First-principles data

Crystal & Symmetry & Case & Theory & Remark & Result \\
\hline
indium gallium zinc oxide & #160 & Ga-site La, ordered model, neutral, 1e20 defects/cm³ & PBEsol (partly with r2SCAN force constants) + T-matrix and Boltzmann transport & the same calculation in r2SCAN missed its lab check; the real, disordered material conducts heat much less well & average phonon-defect scattering rate at 0.5 THz due to the mass difference only 0.0062 ns⁻¹; average phonon-defect scattering rate at 1 THz due to the mass difference only 0.10 ns⁻¹; average phonon-defect scattering rate at 1.5 THz due to the mass difference only 0.63 ns⁻¹; average phonon-defect scattering rate at 2 THz due to the mass difference only 2.3 ns⁻¹; average phonon-defect scattering rate at 3 THz due to the mass difference only 6.7 ns⁻¹; average phonon-defect scattering rate at 4 THz due to the mass difference only 38 ns⁻¹ \\
MeSH adsorbed on bare θ-TaN(0001), ending in Ta & - & coverage 1.12 per nm², reacted: split into CH3S (on Ta) and H (on Ta), 1 S-H bond opened & RPBE & the same calculation in r2SCAN+rVV10 missed its lab check; the surface is metastable, as it has a lower form; other products may be lower & adsorption energy of the reacted state relative to the gas-phase molecule (negative if exothermic) -3.56 eV \\
an isolated pair of neutral Li atoms & - & lowest electronic state found, relative to the separate atoms & scalar-relativistic CCSD(T) & not checked against measurements; less sure, as one determinant describes the pair poorly & interaction energy at a separation of 1.3 Å 2.590 eV \\
antimony atom replacing gallium in a free-standing GaS monolayer & - & - & rev-vdW-DF2 & - & stable charge state at midgap Fermi level 0.00 e \\
Si(100)-(2×1), with one H on each dimer atom, after replacing 3.4 H per nm² by Br & - & removal of one surface atom as SiBr4(g), 1.18 nm² cell & HSE06//r2SCAN+rVV10 & not checked against measurements; an upper bound & minimum removal energy over the sites sampled, any ligands coming from the surface 6.64 eV \\
amorphous HfO$_2$ layer between (001)-oriented Ti$_3$AlC electrodes & - & Al atom (bonded to 12 Ti at 2.84 to 3.14 Å; 4.1 Å into the electrode from the electrode's outer plane) in a stack & LAK ΔSCF on r2SCAN geometries & atoms' shifts narrowly missed their lab check; one small model of the interface; the stack's own moments are left out; the frozen core made Al's shifts 12% off in test molecules & shift in Al 2p binding energy from its average over the electrode's interior aluminum atoms 0.00 eV \\
titanium & #194 & Co$_{i}$ diffusion & optB86b-vdW on r2SCAN geometries & the same calculation in r2SCAN missed its lab check; a lower path may be missing & E$_{saddle}$,max − E$_{sub}$ 0.79 eV \\
HBr adsorbed on hydroxylated monoclinic HfO2(001), with 7.6 bridging OH per nm² & - & coverage 0.95 per nm², intact & r2SCAN+rVV10 & at best metastable, as a reacted form is lower in r2SCAN+rVV10 & q$_{ads}$ (Bader, net) -0.02 e; vacuum-level change caused by the adsorbate 0.30 eV \\
non-crystalline SiO$_2$ with 4.1 surface OH per nm² & - & reaction O-H* + Sn(NMe2)4 → O-Sn(NMe2)3* + HNMe2 (first ligand exchange), 1.45 nm² cell & RPBE//r2SCAN+rVV10 & r2SCAN+rVV10 missed its lab check on barriers; no saddle was found; one patch of a glass that a learned potential made; the barrier from the intact adsorbed state is unknown & maximum uphill energy along the full pathway through desorption, from any state to any later one 0.00 eV \\
the reaction CHC(O)CF(O)O* → CHC(O)CFO* + O* on Cu(111) & - & - & r2SCAN+rVV10//rev-vdW-DF2 & the same calculation in rev-vdW-DF2 missed its lab check & reaction barrier measured from the adsorbed reactant 0.35 eV \\
amorphous In-Ga-Zn oxide (In:Ga:Zn = 1:1:2) & - & Zn atom (bonded to 5 O at 1.94 to 2.43 Å), defect-free, quenched sample 3 & LAK on r2SCAN geometries & such values missed their lab check; a learned potential made the glass & C_Q (e²qQ/h) of ⁶⁷Zn -26.4 MHz \\
an isolated pair of neutral He and Cs atoms & - & lowest electronic state found, relative to the separate atoms & scalar-relativistic ωB97M-V & not checked against measurements & interaction energy at a separation of 0.35 Å 667.6 eV; interaction energy at a separation of 0.4 Å 485.9 eV; interaction energy at a separation of 0.45 Å 365.9 eV; interaction energy at a separation of 0.5 Å 282.0 eV; interaction energy at a separation of 0.6 Å 173.3 eV; interaction energy at a separation of 0.7 Å 109.3 eV \\
metal-insulator-metal stack (amorphous SiO$_2$, TiN(001) electrodes, O excess of 1.7 atoms/nm²) & - & Si atom (bonded to 2 O at 1.63 to 1.73 Å, 1 C at 1.74 Å and 1 N at 1.83 Å; bonded to the added C; 1.9 Å into the amorphous SiO2 from the electrode's outer plane) at C on O's site (2.7 Å into the amorphous SiO2 from the electrode's outer plane) in a stack & PBEsol ΔSCF on r2SCAN geometries & atoms' shifts narrowly missed their lab check; one small model of the interface; atoms move off their sites; the shift's zero is unsure by a few tenths of an eV; the frozen core made Si's shifts 12% too large in test molecules & shift in the silicon 2p core-electron binding energy from its mean between 3 and 5.5 Å from the metal in defect-free amorphous SiO$_2$ -1.77 eV; initial-state contribution to the Si 2p core-level shift relative to the average line 3 to 5.5 Å from the metal in defect-free amorphous SiO$_2$ -0.79 eV; final-state component of the Si 2p CLS vs. the mean line in defect-free a-SiO$_2$ at 3–5.5 Å from the metal -0.98 eV \\
TiF adsorbed on Si-terminated C49-TiSi2(021) (axes a < c < b) & - & - & RPBE//rev-vdW-DF2 & the same calculation in rev-vdW-DF2 missed its lab check & reaction energy of formation from solid titanium, gaseous HF and gaseous H$_2$ -2.55 eV \\
amorphous 2:1:2 indium-gallium-zinc oxide & - & O atom (neighbours Ga at 1.83 Å (which has 4 O), Ga at 1.86 Å (5 O), Zn at 2.11 Å (5 O); 3.39 Å from the defect) at an O vacancy (charge 0; the missing O was bonded to 2 In and 2 Zn; nearest metals In at 2.0 Å, In at 2.2 Å, Zn at 2.6 Å, Zn at 3.1 Å and In at 3.7 Å), 1 eV broadening, energy scale calibrated to ZnO's measured peak & r2SCAN with half a core hole & not checked against measurements; a learned potential made the glass; it may ionize in a larger cell & O K-edge σ$_{abs}$ at peak 1 of 2 1.05 Mb; cross section at the 2nd of 2 maxima in the O K-edge NEXAFS 1.20 Mb \\
Si dangling bond (three Si back bonds) near the interface of Al-doped HfO$_2$/SiO$_2$/Si(001) & - & 0.7 Å into the Si from interface 4, the lower (001) face of Si against SiO2 & DFT-r2SCAN & one site in one model; the same calculation in HSE06 failed its lab check & defect effective U parameter centered on charge state 0 0.83 eV \\
gaseous PH2Cl & - & name: chlorophosphine & ωB97X-D3(BJ) & - & central atom–ligand distance d(P–H) 1.416 angstrom; r(P-Cl) 2.060 angstrom; θ_Cl-P-H 97 °; hydrogen–phosphorus–hydrogen angle 93 ° \\
breakup of surface-bound CH$_3$O into an adsorbed HCHO fragment and one hydrogen adatom on the scandium/silicon-terminated (010) face of ScSi (c the shortest axis, b the longest) & - & - & rev-vdW-DF2 & this method missed its lab check & reaction barrier measured from the adsorbed reactant 1.22 eV \\
amorphous 1:1:4 indium-gallium-zinc oxide & - & O atom (of a hydroxyl; neighbours Zn at 2.04 Å (which has 5 O), Zn at 2.05 Å (4 O), In at 2.14 Å (5 O); H at 0.991 Å; 0.99 Å from the defect) at interstitial H (charge +1; as a hydroxyl; nearest metals In at 2.5 Å, Zn at 2.5 Å, Zn at 2.5 Å, Zn at 2.7 Å and In at 2.8 Å) & r2SCAN with half a core hole & such values missed their lab check; a learned potential made the glass; includes a lasting rearrangement of the glass & chemical shift of the O K absorption edge onset vs. the same atom with the defect absent 2.01 eV; O K-edge absorption centroid shift relative to the same atom without the defect 1.38 eV \\
reaction Al(N(CH3)2)2(Cp)* → Al(N(CH3)2)(Cp)* + N(CH3)2* on Al-terminated RuAl(100) & - & - & harmonic transition-state theory on r2SCAN+rVV10//rev-vdW-DF2 & the same calculation in rev-vdW-DF2 missed its lab check on barriers & base-10 logarithm of the forward reaction rate constant in s⁻¹ at 200 °C 3.5; base-10 logarithm of the forward reaction rate constant in s⁻¹ at 300 °C 5.3; base-10 logarithm of the forward reaction rate constant in s⁻¹ at 400 °C 6.5; log10 of the backward rate constant in site⁻¹ s⁻¹ at 300 °C and unit coverages 9.2; log10 of the fraction of gas-phase collisions with the surface that lead to reaction at 300 °C 0.0 \\
free-standing monolayer 1H-WSe2 with two Se vacancies, one in each face and as close as they can be & - & in a periodic sheet of 79 atoms & HSE06+rVV10 on r2SCAN+rVV10 geometries & - & HOMO energy relative to the vacuum level -5.62 eV; E$_{LUMO}$ vs. vacuum -3.93 eV \\
the gas-phase reaction Ru(C2H5)Cp(CO)2 + cyclo[OSiH2OSiH2] → Ru(OSiH2OSiH2CH2CH3)Cp(CO)2 & - & second reactant: a molecular model of a siloxane ring of two Si; surface modeled: silica & r2SCAN-D4//ωB97X-D3(BJ) & not checked against measurements & reaction enthalpy ΔH$_r$ (298 K) -28.2 kJ/mol \\
van der Waals stack of 5 MoS$_2$ monolayers in AbA-BcB-AbA-CaC-AcA registry & - & sites lettered from the bottom, anions in capitals & HSE06-D3(BJ) on r2SCAN+rVV10 geometries & not checked against measurements & dipole potential step (upper vacuum relative to lower vacuum) 52.8 mV; 2D polarization P$_z$ (+z upward, normal to the layers) 0.468 pC/m \\
gas-phase reaction HCHO → CO + H2 & - & - & rev-vdW-DF2//PBE0-D3(BJ) & the same calculation in ωB97M-V missed its lab check on main-group barriers & enthalpy of activation at 298 K for a single step 307.4 kJ/mol \\
Ru(0001) with 4.0 F per nm² on its terrace & - & etch step *RuO2 + *F → RuO2F(g) (the Ru is an adatom, and takes F from the terrace), 1.01 nm² cell & r2SCAN+rVV10 & a structure isn't fully relaxed; the saddle covers only part of the step & ruthenium-fluorine distance in the transition-state geometry, for the bond that forms 3.03 angstrom; Ru-F distance at the transition state, a bond that the reaction breaks, shorter of two 2.04 angstrom; Ru–F distance at the saddle point, longer of two bonds broken by the reaction 3.91 angstrom; lower limit of the imaginary vibrational frequency at the transition state 71 cm⁻¹ \\
TS2 of the aqueous Si(OH)$_3$-NH$_2$ + H2O reaction assisted by H$_3$PO$_4$ (Si–N cleavage, cluster model of SiN_x) & - & 3 further explicit waters, etchant at 1 mol/L, associative path; at this point: H transfer & B3LYP-D4/C-PCM & - & internuclear distance of the scissile Si–N bond to the leaving group 1.964 angstrom; unsigned wavenumber of the imaginary mode 639 cm⁻¹ \\
the gas-phase dissociative ionization e⁻ + Mo(tBu)F5 → Mo(tBu)F4 + F⁺ + 2 e⁻ & - & - & r2SCAN-D4//ωB97X-D3(BJ) & not checked against measurements & thermodynamic threshold energy at 0 K 21.28 eV \\
gas-phase dissociation WF5(OtBu)⁺ → WF5 + OtBu⁺ (rearranged) & - & - & ωB97M-V//ωB97X-D3(BJ) & not checked against measurements; the ion is at best metastable & D(0 K) -0.63 eV \\
O adatom on a freestanding 1T-phase SnS$_2$ monolayer & - & - & rev-vdW-DF2 & - & stable charge state at midgap Fermi level 0.00 e \\
wurtzite GaN with Sc on 8.33% of the cation sites & - & (0001) film at -3% biaxial strain, one quasi-random Ga44Sc4N48 cell & r2SCAN+rVV10 & not checked against measurements & static dielectric constant perpendicular to c at fixed strain 9.23; c-axis static dielectric constant, strain-clamped 10.54 \\
amorphous Ga-Zn oxide (Ga:Zn = 1:1) & - & Ga atom (neighbours O at 1.81, 1.85, 1.93 and 1.97 Å; nearest metal Ga at 3.07 Å; 2.13 Å from the defect) at an O vacancy (charge +1; the missing O was bonded to 1 Ga and 3 Zn; nearest metals Zn at 1.9 Å, Zn at 2.0 Å, Zn at 2.1 Å, Ga at 2.1 Å and Ga at 3.2 Å) & DFT-r2SCAN & not checked against measurements; a learned potential made the glass; this method's Ga and In couplings were 30 to 70% too small in two measured radicals; the isotropic part lacks core polarization; this form is never the stable one in HSE06 & ⁶⁹Ga isotropic hyperfine coupling constant 53.0 MHz; smallest-magnitude principal component of the ⁶⁹Ga HFC tensor 49.4 MHz; intermediate-magnitude principal value of the ⁶⁹Ga hyperfine tensor 50.0 MHz; ⁶⁹Ga hyperfine coupling A$_{zz}$ (largest-magnitude principal value) 59.7 MHz \\
WSi2 & I4/mmm & randomly placed Si vacancies, 3.2 per 100 lattice sites, or 5% of the Si sites & r2SCAN on PBEsol geometries & - & electronic density of states at the Fermi energy, N(E$_F$) 0.35 states/(eV atom) \\